DFT results

HSE06 predicts that a (11-20)-oriented surface of SnPb3O6 (R-3, #148) (t_film = 5.9 Å) has an ionization energy of 5.9 eV.

rVV10 predicts that the Cl(Se) defect (site 1 of 2) in Mo2SeTe3 (P1, #1) (substitution level 1/4) (remark: doubtful) has a net spin moment of the cell of 0.305 μB and a largest spin moment on one atom of 0.095 μB.

r²SCAN predicts that the neutral V(Cu) defect (next to 2 Au, 6 Cu and 4 Pt) in Cu5AuPt2 (I4/mmm, #139) (32-atom host supercell, chemical potentials taken from the elemental phases) has a defect formation energy of 1.2 eV.

r²SCAN+rVV10+SOC gives the neutral V(Sn) defect (9-fold site) in Sn5Ni5Ta4 (I-4, #82) (28-atom host supercell, chemical potentials taken from the elemental phases) (remark: doubtful: it includes the strain energy of another functional's geometry) a defect formation energy of 5.1 eV.

PBEsol predicts that the neutral V(Si) defect in CoBaSi (P4/nmm, #129) (24-atom host supercell, chemical potentials taken from the elemental phases) has a defect formation energy of 3.5 eV.

HSEsol predicts that NiRuGe4 (I4/mcm, #140) has a density of states within about 0.4 eV of the Fermi level of 0.312 states/eV per atom.

r²SCAN+D3(BJ)-ATM gives ScV2B6 (P6/mmm) a theoretical band gap of 0.0 eV.

MACE-MPA-0 (machine-learned potential) predicts that Ag2Pd5Sc (I4/mmm, #139) has an energy of formation of -0.4 eV/atom.